Computed values

r²SCAN+rVV10 run on AlGeS3 (space group R-3, No. 148) finished: enthalpy of formation = -0.77 eV/atom
r²SCAN run on Zr3Ru2Rh4B6 (space group P1, No. 1) finished: charge-current spin polarization P_j (majority spin positive) = 8 %, minimum plasma frequency over all directions = 1.23 eV, largest plasma energy ħω_p along any direction = 2.05 eV, resistivity scaling figure of merit ρ_0 × λ = 30.4 10⁻¹⁶ Ω m², resistivity × electron MFP, best axis = 20.0 10⁻¹⁶ Ω m², product of bulk resistivity and mean free path along the least favourable axis = 45.8 10⁻¹⁶ Ω m²